Computed values

single interstitial Rh atom in a-Y2Si2O7, charge state q = -1, lowest-energy site per supercell, averaged over supercells by r²SCAN (remark: this method missed its lab check; a learned potential made the glass) -> nearest-neighbour distance from Rh 2.05 Å